| Compound | System | Theory | Remark | Result |
|---|---|---|---|---|
| step Ir(acac)(CO)2* → Ir(CO)2* + acac* on an Ir(111) slab carrying 6.2 preadsorbed CH3 per nm² | 1.61 nm² cell, acac: acetylacetonate | RPBE//rev-vdW-DF2 | DFT didn't follow the whole path | energy of the transition state relative to the gas-phase reactant 4.10 eV; energy of the transition state less that on the clean surface, both relative to the gas 3.60 eV |
| reaction RuCp2* → Ru(cyclo[CCHCHCHCH])(Cp)* + H* on Ru(0001) precovered with 7.5 CO per nm² | supercell area of 1.59 nm² | r2SCAN+rVV10//rev-vdW-DF2 | the same calculation in rev-vdW-DF2 missed its lab check on clean surfaces' barriers; any barrier to entering the layer is left out | energy of the transition state relative to the gas-phase reactant -1.35 eV |
| reaction Co(EtCp)2* → Co(EtCp)* + (EtCp)* on Si-terminated CoSi2(111) precovered with 8.1 H per nm² | supercell area of 1.49 nm² | rev-vdW-DF2 | this method missed its lab check on clean surfaces' barriers; the layer has a lower arrangement that the search missed; any barrier to entering the layer is left out; the saddle is mainly another motion than the bond's breaking | energy of the transition state relative to the gas-phase reactant 0.10 eV |
| surface reaction CH3CH2OH_ads → CH3CHOH_ads + H_ads on Mo(110) with 2.7 × 10¹⁴ cm⁻² of preadsorbed CH2CHCH2 | supercell area of 1.12 nm² | RPBE//rev-vdW-DF2 | any barrier to entering the layer is left out | energy of the transition state relative to the gas-phase reactant 1.06 eV |